Computed values

Crystal	Case	Functional	Remark	log10 of the forward rate constant in s⁻¹ at 200 °C	log10 of the forward rate constant in s⁻¹ at 300 °C	log10 of the forward rate constant in s⁻¹ at 400 °C	log10 of the reverse reaction rate per site in s⁻¹ at unit coverages and 300 °C	Base-10 logarithm of the reactive sticking coefficient at 300 °C
the reaction Ru(Me-amd)2(CO)2* → Ru(Me-amd)2(CO)* + CO* on Ru(10-15)	Me-amd: N,N'-dimethylacetamidinate	harmonic transition-state theory on optB88-vdW//rev-vdW-DF2	the same calculation in rev-vdW-DF2 missed its lab check on barriers; DFT didn't follow the whole path	7.8	8.7	9.3	-2.5	0.0